Simulation summary

## Pd at the metal/ceramic-type coincidence boundary joining Cu(111) to the Si-terminated (111) face of 3C-SiC, solute coverage 1 atom per 0.72 nm², 13:9 coincidence cell, 13.9° rotation, SiC strained -1.4% and -1.4%
DFT (r2SCAN) results
remark: not checked against measurements; an idealized interface, with no sites tried inside the SiC
segregation energy from a substitutional site in bulk Cu (negative if bound) (most stable site): -0.26 eV

## amorphous InGaZnO4 of low density (5.24 g/cm³), In atom (bonded to 5 O; to 6 O without the defect; 2.35 Å from the defect) at an O vacancy (charge +2; the missing O was bonded to 2 In and 1 Ga; nearest metals In at 2.4 Å, Ga at 2.5 Å, In at 2.6 Å, Ga at 3.2 Å and In at 3.4 Å)
DFT (r2SCAN) results
remark: such values missed their lab check, which had only other elements; a learned potential made the glass
quadrupole coupling C_Q of ¹¹⁵In: 92 MHz
field-gradient asymmetry η: 0.89

## wurtzite Al$_{0.75}$Sc$_{0.25}$N alloyed with Mg and Ti at 8.33% and 8.33% of the cation sites, respectively, unstressed single-domain crystal, disorder represented by a single Al$_{28}$Sc$_{12}$Ti$_4$Mg$_4$N$_{48}$ quasirandom cell
hybrid DFT (HSE06) results
remark: not checked against measurements
elastic constant C11: 306 GPa
elastic constant C12: 146 GPa
elastic constant C13: 131 GPa
elastic constant C33: 200 GPa
elastic constant C44: 103 GPa

## the reaction SiHBr2* → SiBr2* + H* on Si-terminated TiSi(210) (axes b < c < a)
rev-vdW-DF2 results
remark: this method missed its lab check
activation barrier from the adsorbed reactant: 0.61 eV

## a-GaZnO (Ga:Zn = 2:1), O atom (bonded to 2 Ga and 1 Zn; 2.68 Å from the defect) at an O vacancy (charge +2; the missing O was bonded to 3 Ga; nearest metals Ga at 2.4 Å, Ga at 2.5 Å, Ga at 2.6 Å, Ga at 2.8 Å and Zn at 3.0 Å)
DFT (r2SCAN) results
remark: not checked against measurements; a learned potential made the glass; includes a lasting rearrangement of the glass; without the cell's charged background, about 0.2 eV higher per unit of positive charge; with the core hole its sign may differ
initial-state O 1s binding-energy shift (relative to its element's mean in the defect-free film): -0.41 eV
initial-state O 1s binding-energy shift (relative to the same atom without the defect): 0.14 eV

## COOH* → CO* + OH* on the Ni/Si-terminated NiSi(010) surface (b < a < c)
harmonic transition-state theory on optB88-vdW//rev-vdW-DF2 results
remark: the same calculation in rev-vdW-DF2 missed its lab check on barriers; the saddle is mainly another motion than the bond's breaking
log10 of the forward rate constant in s⁻¹ (200 °C): 7.4
log10 of the forward rate constant in s⁻¹ (300 °C): 8.5
log10 of the forward rate constant in s⁻¹ (400 °C): 9.3
log10 of the backward rate constant in s⁻¹ (300 °C, per site at unit coverages): -0.3

## monoclinic HfO$_2$ [P2$_1$/c], Sn replacing Hf neighboring F replacing O (Sn$_{Hf}$–F$_{O}$), charge -1, on the O site with 3 Hf at 2.04 to 2.14 Å, atom: F with 2 Hf at 2.05 to 2.19 Å, 1 Sn at 2.38 Å and 2 O at 2.41 to 2.64 Å, part of the defect
r2SCAN ΔSCF results
remark: such values missed their lab check, which had only other elements
core-level F 1s binding-energy shift (relative to F on O's site at charge +1): -1.17 eV
initial-state part of the F 1s shift (relative to F on O's site at charge +1): -0.95 eV
final-state (screening) part of the F 1s shift (relative to F on O's site at charge +1): -0.22 eV

## ordered Sc$_{0.125}$Al$_{0.875}$N [Cm], In replacing Sc (In$_{Sc}$), ordered alloy
DD-RSH-CAM results
remark: this charge state isn't settled
distance from the In atom to its nearest neighbour, N (charge +1): 2.04 Å
displacement of the In atom from the lattice site (charge +1): 0.07 Å
distance from the In atom to its nearest neighbour, N (charge 0): 2.08 Å
displacement of the In atom from the lattice site (charge 0): 0.04 Å

## β-Si$_3$N$_4$, As replacing Si (As$_{Si}$), charge -2, spin 1/2, about C1 symmetry, nucleus: As with 2 N at 1.88 to 1.91 Å, part of the defect and with the most spin
hybrid DFT (HSE06) results
remark: this charge is never the stable one; the isotropic part lacks core polarization; in a test radical the isotropic part was over 25% off the all-electron value
principal ⁷⁵As hyperfine value (smallest in size): -114 MHz
principal ⁷⁵As hyperfine value (middle in size): -130 MHz
principal ⁷⁵As hyperfine value (largest in size): 621 MHz

## SiO2 on Si0.5Ge0.5(001) strained to Si, Ge atom (bonded to 3 Si at 2.39 to 2.46 Å and 1 Ge at 2.49 Å; 0.5 Å into the Si0.5Ge0.5 from the interface) in a stack
hybrid DFT (HSE06) results
remark: one small model of the interface; the alloy is an ordered stand-in
intrinsic-atomic-orbital (IAO) charge of Ge (ground state): -0.24 e

## dissociative electron attachment to gas-phase LaOCl yielding Cl⁻ and LaO
B2GP-PLYP-D3(BJ)//ωB97X-D3(BJ) results
remark: not checked against measurements
thermochemical threshold energy at 0 K: 1.38 eV

## a-InZnO (In:Zn = 1:3), O atom (bonded to 4 Zn; 3.02 Å from the defect) at an O vacancy holding one H (charge -1; as H on metal; the missing O was bonded to 1 In and 3 Zn; nearest metals In at 1.4 Å, Zn at 1.8 Å, Zn at 2.1 Å, Zn at 2.7 Å and Zn at 3.3 Å)
LAK on r2SCAN geometries results
remark: such values missed their lab check; a learned potential made the glass; it may ionize in a larger cell; metals trap two of the electrons, and in HSE06 such forms are almost never as stable as charge +1
quadrupole coupling C_Q of ¹⁷O: -2.28 MHz

## sixfold-coordinated site on ScF$_3$(100), reaction Sc(acac)* + F* + Sn(acac)2(g) → Sc(acac)2* + SnF(acac)(g) at a top Sc atom (originally bonded to 6 F), 1.62 nm^2 surface supercell
ωB97M-V//r2SCAN+rVV10 results
remark: not checked against measurements; a state may be metastable; crowded by its periodic images
reaction energy of the ligand's uptake: -0.16 eV

## GaAs, missing Ga atom (v$_{Ga}$), charge -1, spin 1, about C3v symmetry, nucleus: As with 3 Ga at 2.43 Å, 3.63 Å from the atom with the most spin
PBEsol on HSE06 geometries results
remark: probably depends on the cell's size; rough, as it's sensitive to the k-mesh
quadrupole coupling eQVzz/h of ⁷⁵As: -37.9 MHz

## adatom-bearing Ir(111), reaction Ir* + 2 Hhfac(g) → Ir(hfac)2(g) + H2(g) at the added Ir atom (originally bonded to 3 Ir), 1.59 nm^2 surface supercell
rev-vdW-DF2//r2SCAN+rVV10 results
remark: not checked against measurements; its electronic state is in doubt
overall reaction energy per atom removed: 0.54 eV

## solid Hf(C11H19O2)4 (C11H19O2 has SMILES CC(C)C(=O)C=C([O-])CC(C)(C)C), molecular crystal, space group C2/c, 2 formula units per primitive cell
rev-vdW-DF2 results
remark: this method missed its lab check on differences between like compounds; this functional's sublimation energies depend on the pseudopotentials
static sublimation energy (no vibrations): 202.8 kJ/mol
sublimation enthalpy at 298 K: 200.6 kJ/mol
energy to separate the crystal into unrelaxed molecules: 214.1 kJ/mol
energy change of a free molecule on relaxing from its shape in the crystal: -11.3 kJ/mol

## reaction between H$_2$O$_2$ and In(OH)$_2$(OInF(OH)(H$_2$O))(H$_2$O) in water yielding InF(OH)(OOH)(H$_2$O) and In(OH)$_3$(H$_2$O), 1 M undissociated species in pure water, implicit solvent only
ωB97M-V/SMD//B3LYP-D4 results
remark: checked against only a few measurements
Gibbs energy of reaction at 25 °C: 49.5 kJ/mol
electronic energy of reaction: 69.5 kJ/mol

## oxygen vacancy in amorphous indium–gallium oxide (In:Ga atomic ratio 3:1), per-site values, averaged
HISS + transition-state theory with r2SCAN prefactors results
remark: a learned potential made the glass; not checked against measurements
log10 of the lowest-barrier hop's rate per second (charge +2, the vacancy moves, at 100 °C): 5.8
log10 of the lowest-barrier hop's rate per second (charge +2, the vacancy moves, at 250 °C): 7.8
log10 of the lowest-barrier hop's rate per second (charge +2, the vacancy moves, at 400 °C): 9.0

## TiAl [P4/mmm], V_Al–O complex, O coordinated by 1 Al and 4 Ti, one Ti displaced from its site onto the Al sublattice, vacancy formation energy included, O referenced to O$_2$ gas and removed Al to elemental Al
RPBE on rescaled r2SCAN geometries results
remark: not checked against measurements; run without spin, though r2SCAN would give the crystal moments
solution energy (without zero-point energy): -1.70 eV
solution energy (with zero-point energy from r2SCAN): -1.67 eV

## B2 YMg, r²SCAN geometry
r2SCAN + Boltzmann transport with a constant relaxation time results
remark: this method missed its lab check on Hall coefficients for a constant mean free path; the mean Hall coefficient's sign depends on the scattering that is assumed
ordinary weak-field Hall coefficient at 295 K (negative if electron-like): 0.377 ×10⁻¹⁰ m³/C

## wurtzite Al$_{0.67}$Sc$_{0.33}$N(0001) thin-film capacitor with its top and bottom Al(111) electrodes shorted together, 8 cation planes thick, ordered alloy with zigzag chains of the rarer cation, fcc Al strained to fit the film, abrupt single-domain model, with 1/3 F added for each outermost cation at its top interface, polarized toward the top interface
TASK on r2SCAN+rVV10 geometries results
remark: not checked against measurements; an electrode reconstructed
out-of-plane electric field in the film (negative if it opposes the polarization): -0.3 MV/cm

## a-SiO$_2$ slab with 4.1 surface OH per nm², reaction C7H18NO2Si* + H* → C3H9N + C4H10O2Si* at a full inhibitor layer of (3-aminopropyl)triethoxysilane (bound by APTES + H* → SiC7H18NO2* + C2H6O; 1.4 per nm²), simulation cell cross-section 1.45 nm²
optB88-vdW//r2SCAN+rVV10 results
remark: r2SCAN+rVV10 missed its lab check on layers' densities and losses; one patch of a glass that a learned potential made; the slab has a lower form
reaction energy (to the adsorbed products): 0.67 eV
reaction energy (to the separated products): 1.38 eV
desorption energy of the gaseous product: 0.71 eV

## SiH$_3$CH$_3$ adsorbed on the Si-terminated (112) surface of tetragonal WSi$_2$
detailed balance with unit sticking on optB88-vdW//rev-vdW-DF2 results
remark: the same calculation in rev-vdW-DF2 missed its lab check on binding energies
log10 of the desorption rate constant in s⁻¹ (200 °C): 11.1
log10 of the desorption rate constant in s⁻¹ (300 °C): 11.6
log10 of the desorption rate constant in s⁻¹ (400 °C): 12.0

## homogeneous gas reaction in which TiF$_4$ and AlH$_3$ swap ligands to yield TiHF$_3$ and AlH$_2$F
transition-state theory with Eckart tunneling on ωB97M-V//ωB97X-D3(BJ) results
remark: not checked against measurements; in ωB97M-V at 300 °C it's limited by collisions, so only an upper bound; overstated, as the saddle lies below the reactants
log10 of the reaction probability per collision (100 °C, high-pressure limit): 0.0
log10 of the reaction probability per collision (200 °C, high-pressure limit): 0.0
log10 of the reaction probability per collision (300 °C, high-pressure limit): -0.1
log10 of the reaction probability per collision (400 °C, high-pressure limit): -0.2

## gas-phase dissociation SiMe(NCO)⁺ → SiMe⁺ + NCO
ωB97M-V//ωB97X-D3(BJ) results
remark: not checked against measurements
dissociation energy at 0 K: 3.36 eV

## Sc at the Σ9 (221)[1-10] symmetric tilt grain boundary in fcc Cu, substituting for Cu 1.6 Å from the boundary plane, one solute atom per 0.77 nm²
DFT (r2SCAN) results
remark: this method missed its lab check
segregation energy from a substitutional site in bulk Cu (negative if bound): -0.28 eV

## gaseous SnMe2(NH2)⁻, singlet, anion of: amidodimethyltin
ωB97X-D3(BJ) results
shortest Sn-C distance (center to ligand): 2.221 Å
longest Sn-C distance (center to ligand): 2.238 Å
Sn-N distance: 2.141 Å
C-Sn-C angle: 92 degrees
smallest C-Sn-N angle: 93 degrees
largest C-Sn-N angle: 96 degrees

## NiSi2 [Fm-3m], Ta on Ni's site
DFT-PBEsol results
remark: not checked against measurements
change in formation energy at a hydrostatic volume change of -1.5%: 208 meV
change in formation energy at a hydrostatic volume change of +1.5%: -200 meV
change in formation energy at -2% biaxial strain in the (001) plane: 222 meV
change in formation energy at +2% biaxial strain in the (001) plane: -105 meV
change in formation energy at -1% strain under uniaxial stress along [100]: 30 meV
change in formation energy at +1% strain under uniaxial stress along [100]: -15 meV

## boron-doped wurtzite Al$_{0.67}$Sc$_{0.33}$N (4.17% of cation sites), relaxed lattice parameters and positions (zero stress), one Al$_{30}$Sc$_{16}$B$_2$N$_{48}$ SQS, no configurational averaging
r2SCAN+rVV10 results
effective coordination number of Al: 4.0
mean bond length of Al: 1.904 Å
effective coordination number of Sc: 4.0
mean bond length of Sc: 2.080 Å
effective coordination number of B: 3.0
mean bond length of B: 1.528 Å

## CH2CC adsorbed on Al/Ir-terminated IrAl(110)
rev-vdW-DF2 results
net Bader charge on the adsorbate: -1.06 e
work function change on adsorption (one adsorbate per 1.02 nm²): -0.41 eV
highest harmonic wavenumber of the adsorbate: 3092 cm-1

## a-In–Ga–Zn–O with cation ratio In:Ga:Zn = 3:1:1, O atom (of a hydroxyl; neighbours Ga at 2.15 Å (which has 5 O), In at 2.16 Å (5 O); H at 0.967 Å; 0.97 Å from the defect) at interstitial H (charge +1; as a hydroxyl; nearest metals Ga at 2.6 Å, In at 2.6 Å, In at 2.6 Å, In at 3.0 Å and Zn at 3.2 Å), 1 eV broadening, energies calibrated against the measured ZnO peak
r2SCAN with half a core hole results
remark: not checked against measurements; a learned potential made the glass
peak cross-section of the O K-edge absorption (1st of 4 peaks): 0.87 Mb
peak cross-section of the O K-edge absorption (2nd of 4 peaks): 1.10 Mb
peak cross-section of the O K-edge absorption (3rd of 4 peaks): 0.99 Mb
peak cross-section of the O K-edge absorption (4th of 4 peaks): 0.46 Mb

## otherwise H-covered Si(001)-(2×1) with SB steps (nonrebonded), reaction SiH2CH3* + H* → SiH2* + CH4(g) (elimination from an adsorbed fragment; the group's CH3 leaves with the other site's H) at two neighbouring atoms of a step's edge (Si-SiH2CH3 and Si-H), periodic surface cell, 4.73 nm²
RPBE//r2SCAN+rVV10 results
remark: not checked against measurements; the path's product lies well above the lowest
reverse barrier (from the adsorbed products): 1.07 eV